Calculated properties

| formula | space group | case | theory | result | observed |
|---|---|---|---|---|---|
| theta-aluminium oxide | - | -1% biaxial strain in the (001) plane | HSE06 | calculated lowest direct band-gap energy E_dir 7.043 eV | unstrained Al2O3 (α, R-3c): band gap = 8.8 eV (direct) |
| Cd3Se2Te | Imm2 | - | HLE16 | calculated lowest direct band-gap energy E_dir 1.527 eV | - |
| Ga6AlAs7 | No. 119 | - | LDA | calculated lowest direct band-gap energy E_dir 0.445 eV | - |
| CaPtAs2O8 | No. 12 | +2% biaxial strain in the (001) plane, other dimensions held | HSE06 | calculated lowest direct band-gap energy E_dir 3.367 eV; E_strain 6.511 meV atom⁻¹; mean in-plane normal stress in the tension-positive convention 3.867 GPa | - |
| ordered HfAuIn0.25Ga0.75 | No. 215 | at 2 GPa | r2SCAN+D3(BJ) | calculated lowest direct band-gap energy E_dir 0.671 eV | - |
| Rb2CaThO4 | No. 10 | +1.2% biaxial strain in the (010) plane | HISS | calculated lowest direct band-gap energy E_dir 5.372 eV | - |
| InB3N4 | No. 215 | at 6 GPa | HSE06 | calculated lowest direct band-gap energy E_dir 4.677 eV | - |
| Mg2PbZnSe4 | I-42m | - | HISS+SOC | calculated lowest direct band-gap energy E_dir 2.465 eV; hole effective mass (harmonic mean over directions) 0.675 m₀ | - |